Computed values

compound	system	functional	remark	Arrhenius activation energy of molecular desorption at 250 °C [eV]	log10 k_des (k_des in s⁻¹) for desorption of the intact molecule at 150 °C	log10 k_des (k_des in s⁻¹) for desorption of the intact molecule at 250 °C
bare W(110)	tetrakis(dimethylamido)hafnium adsorbed on a full inhibitor layer of diethyl disulfide (bound by Et2S2 → 2 C2H5S*; 2.7 per nm²), less one molecule per cell,, 1.48 nm² cell	transition-state theory on rev-vdW-DF2//r2SCAN+rVV10	not checked against measurements; with estimated vibrations	0.67	11.1	12.6